orthorhombic PtSi (Pnma), (010) facet, 3.6 Å film; optB88-vdW; workfunction 5.24 eV [experiment: PtSi (Pnma): work function 5.4 eV (approximate mid-value of reported values)]
orthorhombic ZrTiSi₂ (Pmn2₁), (010) facet, 13.5 Å film; DFT (PBEsol); workfunction 2.16 eV